With strained cells' levels (r2SCAN, without spin-orbit coupling), we obtain for Bi2S3 (space group R-3m) (temperature: 300, bands: hse06, carriers: electrons, doping: 19) an electron DP constant of 4.3 eV.
With strained cells' levels (r2SCAN, without spin-orbit coupling), we obtain for copper palladium tungsten telluride (Cu2PdWTe4) (space group No. 111) (temperature: 300, bands: hse06, carriers: electrons, doping: 19) an electron DP constant of 1.9 eV.
With strained cells' levels (r2SCAN, without spin-orbit coupling), we obtain for defect chalcopyrite zinc gallium telluride (space group No. 82) (temperature: 300, bands: hse06, carriers: electrons, doping: 19) an electron DP constant of 1.3 eV.
Calculations on HgZn4Te5 (space group I-4) (temperature: 300, bands: hse06, carriers: electrons, doping: 19) with strained cells' levels (r2SCAN, without spin-orbit coupling) yield an electron DP constant of 6.9 eV.
With strained cells' levels (r2SCAN, without spin-orbit coupling), we obtain for KSnGeH (space group No. 156) (temperature: 300, bands: hse06, carriers: electrons, doping: 19) an electron DP constant of 5.3 eV.
With strained cells' levels (r2SCAN, without spin-orbit coupling), we obtain for Th3P4-type Th3As4 (temperature: 600, bands: hse06, carriers: electrons, doping: 19) an electron DP constant of 3.5 eV.
Calculations on ordered Cd0.8Zn0.2Te (space group No. 82) (temperature: 300, bands: hse06, carriers: electrons, doping: 19) with strained cells' levels (r2SCAN, without spin-orbit coupling) yield an electron DP constant of 5.6 eV.
With strained cells' levels (r2SCAN, without spin-orbit coupling), we obtain for Cu3VSe4 (space group P-43m) an electron DP constant of 1.7 eV.